Calculated properties

We ran rev-vdW-DF2 on AlCl3 adsorbed on Al/Ir-terminated IrAl(110) precovered with 2.9 PF3 per nm² (1.02 nm² cell) and found that its d(Al_ads–Ir_surf), shortest is 2.44 Å, its nearest-neighbour distance from adsorbate Al to surface Al is 3.12 Å, its d(Cl_ads–Al_surf), shortest is 2.48 Å and its max. Al-Cl bond length (adsorbate) is 2.28 Å.